First-principles data

VCs2Te2S (space group No. 12)
functional: r²SCAN+rVV10
m_e* at 19° from the ab-plane normal: 1.2 m_0
effective electron mass at 19° to the a direction: 2.7 m_0
electron effective mass m_e* along the b direction: 5.0 m_0

ScAgSrSe2S (space group No. 63)
functional: r2SCAN meta-GGA
conduction-band effective mass along a: 0.48 m_0
electron effective mass m_e* along the b direction: 1.3 m_0
effective electron mass in the c direction: 1.8 m_0

C20H13ClO3 (space group No. 2)
functional: r²SCAN+rVV10
m_e* (20° from a*): 6.3 m_0
effective electron mass at 6° to the [01−1] direction: 11 m_0
effective electron mass at 5° to the [1−1−1] direction: 34 m_0

TiSc2Na2S6 (space group No. 12)
functional: r2SCAN meta-GGA
conduction-band effective mass along a: 1.1 m_0
electron effective mass m_e* along the b direction: 1.2 m_0
out-of-plane (⊥ ab) electron effective mass m*: 3.1 m_0

C14H14F6N2O6S2 (space group No. 2)
functional: r²SCAN+rVV10
effective mass m_n* for electrons 14° away from the c axis: 19 m_0

Re3K2S6 (space group No. 15)
functional: r2SCAN meta-GGA
m_e* (2° from a*): 1.3 m_0
effective mass m_n* for electrons 2° away from the c axis: 1.9 m_0
electron effective mass m_e* along the b direction: 4.7 m_0

orthorhombic MgCsH3
functional: r2SCAN meta-GGA
conduction-band effective mass along a: 0.38 m_0
electron effective mass m_e* along the b direction: 0.70 m_0
effective electron mass in the c direction: 0.73 m_0

indium orthovanadate-V
functional: r2SCAN meta-GGA
m_e* (31° from a*): 1.7 m_0
electron effective mass m_e* along the b direction: 2.3 m_0
effective mass m_n* for electrons 31° away from the c axis: 8.0 m_0

Ti2CdSrO6 (space group No. 15)
functional: r2SCAN meta-GGA
m_e* at 7° from the ab-plane normal: 0.69 m_0
electron effective mass m_e* along the b direction: 0.84 m_0
effective electron mass at 7° to the a direction: 1.5 m_0

C8H12Cl2N2O2 (space group No. 2)
functional: r²SCAN+rVV10
effective electron mass at 6° to the a direction: 2.7 m_0
m_e* at 8° from the ab-plane normal: 12 m_0
effective mass of electrons at an angle of 8° to the crystallographic b axis: 19 m_0

NbAcLiN3 (space group No. 15)
functional: r2SCAN meta-GGA
effective electron mass at 9° to the [101] direction: 0.32 m_0
effective electron mass at 9° to the [10−1] direction: 0.68 m_0
electron effective mass m_e* along the b direction: 0.87 m_0

Na4CaSi2Se6 (space group C2)
functional: r2SCAN meta-GGA
electron effective mass m_e* along the b direction: 0.52 m_0
m_e* along [101]: 0.57 m_0
effective electron mass at 6° to the [10−1] direction: 5.3 m_0

TcPaFeO6 (space group No. 163)
functional: r²SCAN+U
m_n* parallel to the (001) plane: 1.8 m_0
effective electron mass in the c direction: 4.3 m_0

AcCa2KTe4 (space group No. 10)
functional: r²SCAN+rVV10
m_e* along [101]: 0.29 m_0
electron effective mass m_e* along the b direction: 0.31 m_0
m_e* along [10−1]: 3.9 m_0

RbBCl4 (space group No. 114)
functional: r²SCAN+rVV10
m_n* parallel to the (001) plane: 0.93 m_0
effective electron mass in the c direction: 0.75 m_0

BiAu2Cs4As (space group No. 38)
functional: r²SCAN+rVV10
effective electron mass in the c direction: 0.38 m_0
electron effective mass m_e* along the b direction: 0.54 m_0
conduction-band effective mass along a: 0.55 m_0